{"formula": "initially bare β-Si3N4(10-10), after replacing 3.0 N per nm² by 3 Br each", "case": "1.32 nm² cell", "xc": "r2SCAN+rVV10", "remark": "a rebuilt layer, which a real surface needn't reach; from a provisional projection; this coverage is unstable against its neighbours, or a lower structure was missed", "mean ICOHP per Br–Si bond, added Br with 1 Si neighbours [eV]": -7.08, "mean ICOBI per Br–Si bond, added Br with 1 Si neighbors": 0.94}